YScO3 [R3c] by r2SCAN → lattice mismatch strain on GaN(0001) (best symmetry-preserving match) 0.9 %, area of the smallest interface cell matching the GaN(0001) substrate to within 2% 26 Å², in-plane strain for the best simple symmetry-conserving match to (0001)-oriented GaN 0.9 %, ε_misfit on GaN(0001) (best simple lattice match) 0.9 %